{"compound": "TiMoCN", "space_group": "R3m", "method": "DFT (PBEsol)", "volume [Å³/atom]": 9.8}